Calculated properties

Crystal, Symmetry, System, Functional, Remark, Result
SiCl adlayer on the Ni(111) surface, -, supercell area of 0.85 nm², rev-vdW-DF2, -, "surface work function at 9.4 adsorbates/nm² 4.79 eV; mean net charge per adsorbate from Bader analysis, coverage 9.4 per nm² 0.50 e; surface work function at 10.6 adsorbates/nm² 4.85 eV; mean net charge per adsorbate from Bader analysis, coverage 10.6 per nm² 0.46 e"
polar o-ZrO2 co-doped with cation-site Al (12.5%) and anion-site F (6.25%), -, "zero pressure, one Zr28Al4O60F4 SQS", DFT (LDA), not checked against measurements; the polar phase is strongly distorted; a more distorted form of the stress-free polar phase is lower, theoretical energy gap (counting any defect levels) 4.0 eV
"W (110), bare", -, "tetrakis(dimethylamido)hafnium adsorbed on a full inhibitor layer of butanoic acid (bound by nPrCOOH → C4H7O* + O* + ½ H2; 4.0 per nm²), surface cell area 1.48 nm²", transition-state theory on rev-vdW-DF2//r²SCAN+rVV10, not checked against measurements; with estimated vibrations, Arrhenius E_a for molecular desorption at 250 °C 0.67 eV; common logarithm of k_des in s⁻¹ for the molecularly adsorbed species leaving intact at 150 °C 11.1; common logarithm of k_des in s⁻¹ for the molecularly adsorbed species leaving intact at 250 °C 12.7
TaN, P-6m2, "B trapped at a vacancy of Ta, B next to 2 N", DFT-r2SCAN, "rough, from a coarse k-mesh", relaxation volume ΔV_rel -0.9 Å^3
Hf2Pd, "I4/mmm, tetragonal", r2SCAN-relaxed structure, LAK, -, average carrier speed at the Fermi level 5.60 ×10⁵ m/s
organosilicate glass (SiCOH) with one methyl group to each Si (modelled as Si22C22O33H66), -, "reaction Si-CH3 + H2O → Si-OH + CH4 of one molecule with one Si-CH3 bond, at one 1.85 Å bond picked for a low transition state, with the attacked Si bonded to 2 O and 2 C, and the leaving C to 3 H and 1 Si at angles of 111°, 111° and 113° to the bond", r²SCAN+rVV10, not checked against measurements; the glass is a bond-switching model, ΔE(free molecule + empty glass → pre-reaction complex) -0.47 eV
SiCl2F2 adsorbate on Ni-terminated δ-Ni2Si(100) (lattice axes b < a < c), -, -, RPBE//rev-vdW-DF2, the same calculation in rev-vdW-DF2 missed its lab check, "ΔE_ads (negative for stable adsorption) 0.12 eV; formation energy ΔE_f with respect to gaseous HF, SiH4, HCl and H2 -3.57 eV"
amorphous In-Ga-Zn oxide (In:Ga:Zn = 1:1:2), -, "O atom (neighbours Ga at 1.93 Å (which has 3 O), Zn at 2.03 Å (4 O), In at 2.19 Å (5 O), In at 2.33 Å (7 O); 2.81 Å from the defect) at an O vacancy (charge +1; the missing O was bonded to 1 In, 1 Ga and 1 Zn; nearest metals Ga at 1.6 Å, In at 2.0 Å, Zn at 2.4 Å, Zn at 3.2 Å and Zn at 3.3 Å)", LAK on r²SCAN geometries, not checked against measurements; a learned potential made the glass; this form is never the stable one in HSE06, ¹⁷O isotropic hyperfine coupling constant -49.9 MHz; smallest-magnitude principal component of the oxygen-17 hyperfine interaction -39.7 MHz; ¹⁷O hyperfine principal value (intermediate in magnitude) -40.0 MHz; ¹⁷O hyperfine principal value (largest in magnitude) -70.0 MHz
amorphous In-Ga-Zn oxide (In:Ga:Zn = 1:3:2), -, "O atom (neighbours Ga at 1.92 Å (which has 4 O), Ga at 1.99 Å (4 O), Ga at 2.07 Å (5 O), Zn at 2.16 Å (4 O)), defect-free, quenched sample 5", HSE06 ΔSCF on r²SCAN geometries, not checked against measurements; a learned potential made the glass, oxygen 1s core-level binding energy minus its mean value in the film without defects 0.71 eV
the aqueous cleavage of the Si-Si bond of SiH(OSiH3)2-SiH3 (a cluster model of silicon's native oxide) by HF2⁻, -, "3 further explicit waters, etchant at 1 mol/L, associative path", ωB97M-V/SMD//B3LYP-D4, "this method missed its lab check; rough, as its top isn't a saddle", Gibbs free energy barrier at 25 °C (largest rise from the reactants or any preceding minimum) 54.9 kJ mol⁻¹; common logarithm of the transition-state theory (TST) rate per bond per second in 1 molar etchant at 25 °C 3.2; decimal logarithm of the second-order Eyring rate coefficient per bond in dm³ mol⁻¹ s⁻¹ at 25 °C and infinite dilution 3.2
gas-phase dissociative ionization e⁻ + Ga(iPr)2 → Ga(iPr) + iPr⁺ + 2 e⁻, -, -, CCSD(T)//ωB97X-D3(BJ), not checked against measurements, 0 K thermochemical threshold energy 8.53 eV
fluorinated m-HfO2(001) with 7.6 bridging F/nm², -, "O atom (bonded to Mo) of intact adsorbed MoO2Cl2, adsorbed at an areal density of 0.95/nm²", PBEsol ΔSCF on r²SCAN+rVV10 geometries, "not checked against measurements; one of several forms of this termination; the surface is metastable, as it has a lower form; partly dissociated, with a bond stretched by over 18%", chemical shift ΔE_b of the oxygen 1s binding energy relative to oxygen bonded to molybdenum in MoO2Cl2 vapour -1.10 eV
process SeO2Br(g) + e⁻ → SeO2(g) + Br⁺(g) + 2e⁻, -, -, B2GP-PLYP-D3(BJ)//ωB97X-D3(BJ), not checked against measurements, 0 K thermochemical threshold energy 11.71 eV
amorphous InGaZnO4 of low density (4.75 g/cm³), -, "In atom (with a share of the trapped electrons; neighbours O at 2.19 and 2.44 Å; nearest metal Zn at 3.35 Å; 2.91 Å from the defect) at an O vacancy holding one H (charge -1; as H on metal; the missing O was bonded to 3 In; nearest metals In at 2.0 Å, In at 2.6 Å, In at 2.9 Å, Zn at 3.1 Å and In at 3.6 Å)", HSE06 on r²SCAN geometries, "such values missed their lab check, which had only other elements; a learned potential made the glass; metals trap two of the electrons, and in HSE06 such forms are almost never as stable as charge +1", quadrupole coupling constant C_Q of ¹¹⁵In -302 MHz; EFG asymmetry parameter η 0.75
B–CF3 bond cleavage in gas-phase B(CF3), -, -, ωB97M-V//ωB97X-D3(BJ), not checked against measurements, bond dissociation energy at 0 K 3.46 eV
silicon (Si), "Fd-3m, cubic", "Bi_Si at the 30° Shockley partial, Burgers vector 1/6⟨112⟩, line along ⟨110⟩, glide plane (111), core structure: glide set, with its core atoms paired along the line, one defect per 15.4 Å of line", DFT-r2SCAN, not checked against measurements, "+1/0 charge-state transition energy at the dislocation core, referenced to the bulk valence band edge 0.60 eV"
glassy Si2N2O, -, "reaction Si-N + HF → Si-F + H-N of one molecule with one Si-N bond, one typical 1.75 Å Si–N bond, bonded neighbours: 2 O and 2 N for the target Si, 3 Si for the outgoing N, whose back-bonds lie at 131° and 132° to the bond", rev-vdW-DF2 on r²SCAN+rVV10 geometries, the same calculation in r2SCAN+rVV10 missed its lab check on reaction energies; a learned potential made the glass, reaction energy relative to the gas-phase molecule and the pristine glass (negative = exothermic) 0.08 eV
4H-silicon carbide, -, "O incorporated on the C sublattice paired with a missing C atom, 4H crystal, complex on hexagonal (h) and cubic (k) carbon sites, Q = +1, electron spin 1/2, roughly Cs geometry", PBEsol on HSE06 geometries, -, total net spin on carbon atoms 0.37 electrons; total net spin on oxygen atoms 0.00 electrons; total net spin on silicon atoms 0.64 electrons
defect complex of N_O and H near the interface of amorphous Al2O3 on amorphous InGaZnO4, -, 2.7 angstroms inside the InGaZnO4 (amorphous) from interface 2, DFT-HSE06, one site in one model, "total spin magnetisation in charge state +1 1 μB; max. Hirshfeld spin per atom (N, q = +1) 0.77 μB"
amorphous oxide with a metal composition of In:Ga:Zn = 10:1:1, -, "In atom (neighbours O at 2.10, 2.14, 2.18 and 2.27 Å; H at 1.90 Å; nearest metal In at 3.27 Å; 1.9 Å from the defect) at an O vacancy holding one H (charge +1; as H on metal; the missing O was bonded to 3 In; nearest metals In at 2.1 Å, In at 2.2 Å, In at 2.3 Å, In at 3.5 Å and In at 3.8 Å)", LAK ΔSCF on r²SCAN geometries, "not checked against measurements; a learned potential made the glass; without the cell's charged background, about 0.2 eV higher per unit of positive charge", indium 3d core-level binding energy minus its mean value in the film without defects 0.46 eV
gas-phase electron-impact dissociative ionization W(CO)2(NH3) + e⁻ → NH3⁺ + W(CO)2 + 2e⁻, -, -, r²SCAN-D4//ωB97X-D3(BJ), not checked against measurements, 0 K thermochemical threshold energy 11.39 eV
Mn-doped tetragonal (P42/nmc) HfO2 with Mn on 6.25% of cation sites and compensating vacancies on 3.12% of O sites, -, "zero pressure, one Hf30Mn2O62 SQS", DFT-HSE06, "not checked against measurements; the tetragonal cell is distorted, and is tetragonal only on average", short lattice constant of the pseudocubic cell 5.082 Å; b_pc (a_pc ≤ b_pc ≤ c_pc) 5.095 Å; long-axis lattice parameter of the pseudocubic cell 5.138 Å
wurtzite Al0.67Sc0.33N with 16.7% Ga on the cation sublattice, -, "film orientation (0001), +3% biaxial strain, single quasi-random Al24Sc16Ga8N48 supercell, mono-domain", r²SCAN+rVV10, not checked against measurements, C11 280 GPa; C12 131 GPa; C13 124 GPa; C33 157 GPa; C44 116 GPa
Gd-doped tetragonal (P42/nmc) Hf0.5Zr0.5O2 with Gd on 12.5% of cation sites and compensating vacancies on 3.12% of O sites, -, "lattice-matched to the polar phase's (111) plane under 0% biaxial strain, own minimum-energy orientation, cation disorder from a single Hf14Zr14Gd4O62 SQS", r²SCAN+rVV10, "the tetragonal cell is distorted, and is tetragonal only on average; nearer to cubic than to tetragonal", "volume per cation 34.06 Å^3; σ_in-plane, mean (+ tensile, − compressive) 1.9 GPa"
amorphous gallium-zinc oxide (1:5 Ga:Zn), -, "H atom (neighbours Zn at 1.68 Å (which has 3 O), Zn at 1.77 Å (3 O); nearest O at 2.67 and 2.90 Å) at an O vacancy holding two H (charge +2; as one H on metal and a hydroxyl; the missing O was bonded to 4 Zn; nearest metals Zn at 2.1 Å, Zn at 2.2 Å, Zn at 2.3 Å, Zn at 2.8 Å and Zn at 3.7 Å)", LAK on r²SCAN geometries, "such values missed their lab check, which had only other elements; a learned potential made the glass", ²H QCC (C_Q) 0.045 MHz; EFG asymmetry parameter η 0.66
bare TiN(100), -, "bis(tert-butylimido)bis(dimethylamido)molybdenum adsorbed on a full inhibitor layer of ethanol (bound by EtOH → C2H5O* + ½ H2; 6.7 per nm²), less one molecule per cell,, 1.78 nm² cell, gas at 10 Pa", transition-state theory on rev-vdW-DF2//r²SCAN+rVV10, not checked against measurements; with estimated vibrations, "log10 of the equilibrium fractional coverage of the molecular (non-dissociated) precursor state at 250 °C, ignoring its reactions -11.3"
amorphous oxide with a metal composition of In:Ga:Zn = 5:1:3, -, "O atom (bonded to 1 In and 2 Zn; to 2 In and 2 Zn without the defect; 3.71 Å from the defect) at interstitial H (charge +1; as a hydroxyl; nearest metals Zn at 2.3 Å, Zn at 2.6 Å, In at 2.6 Å, In at 2.6 Å and Ga at 2.8 Å)", HSE06 on r²SCAN geometries, such values missed their lab check; a learned potential made the glass, ¹⁷O QCC (C_Q) -4.06 MHz
Re on W's site in free-standing monolayer WSe2 (2H) under 2% biaxial compression, -, -, rev-vdW-DF2, "a lower bound, as the guest's own compounds aren't counted; not checked against measurements", "formation enthalpy of the neutral defect, ΔH_f(q = 0), W-rich, Re chemical potential set by hcp Re 1.52 eV; formation enthalpy of the neutral defect, ΔH_f(q = 0), Se-rich, Re chemical potential set by hcp Re 0.08 eV"
oxygen vacancy complexed with nitrogen in the vicinity of the interface of amorphous Al2O3 with bixbyite-type In2O3(001), -, 1.9 angstroms inside the Al2O3 (amorphous) from interface 1, DFT-HSE06, one site in one model, "total spin magnetisation in charge state 0 1 μB; N–Al bond length, the shortest bond of the N atom, in charge state 0 1.872 Å; IAO partial charge on N (charge state 0) -0.75 e; max. Hirshfeld spin per atom (N, q = 0) 0.75 μB"
decomposition of adsorbed CH3C(C)CO to adsorbed CH3CC and adsorbed CO on the Ru(0001) surface, -, -, RPBE//rev-vdW-DF2, -, "intrinsic activation energy of the surface step, from the adsorbed reactant 0.79 eV"
glassy MgSiO3, -, "reaction Mg-O + HF → Mg-F + H-O of one molecule with one Mg-O bond, at one 2.03 Å bond picked as typical, with the attacked Mg bonded to 5 O, and the leaving O to 1 Si and 2 Mg at angles of 121° and 124° to the bond, in the product", r²SCAN+rVV10, a learned potential made the glass; other bonds change too; the molecule falls apart with no barrier; the attacked bond doesn't fully break, QTAIM charge of the attacked Mg center 1.70 e; AIM charge on the departing oxygen atom -1.54 e; q_Bader(F of the molecule) -0.83 e; net Bader charge on the transferring H 0.67 e
rhombohedral barium titanate, -, Al at an interstitial site, DD-RSH-CAM, a lower state may be missing; this method missed its lab check on levels, free-to-bound emission linewidth at 300 K (hole capture in charge state +2) 0.81 eV